Simulation summary

C26H16CuN4O4 (P-1) by r2SCAN+rVV10 -> 2p orbital population per C atom (occupied states) 2.6, centroid of the occupied C 2p PDOS (E_VBM = 0) -5.16 eV, 2p orbital population per O atom (occupied states) 4.7, centroid of the occupied O 2p PDOS (E_VBM = 0) -3.42 eV
Li3Au3In2 intermetallic (R3m) by r2SCAN -> ε′(633 nm) -11, imaginary permittivity ε″ at 633 nm 13
Pt5Au3 (Cmmm) by r2SCAN -> incompressibility 221 GPa
Na4BeBr6 (sodium beryllium bromide) (Cc) by r2SCAN+rVV10 -> formation energy from the elements -1.6 eV per atom
FH2Na3 (C2/c) by r2SCAN -> formation energy from the elements -1.2 eV per atom
K2PaSe3 (potassium protactinium selenide) (C2/m) by r2SCAN+rVV10 -> shortest Pa–Se bond length 2.89 Å, shortest K–Se bond length 3.15 Å
NbPd6Au5 intermetallic (Cmmm) by r2SCAN -> Bader volume averaged over Nb sites 12.5 Å³, Bader volume averaged over Pd sites 15.4 Å³, Bader volume averaged over Au sites 17.6 Å³
Ba5Al5Sb (barium aluminum antimonide) (P-6m2) by r2SCAN -> ε′(633 nm) 2.7, imaginary permittivity ε″ at 633 nm 17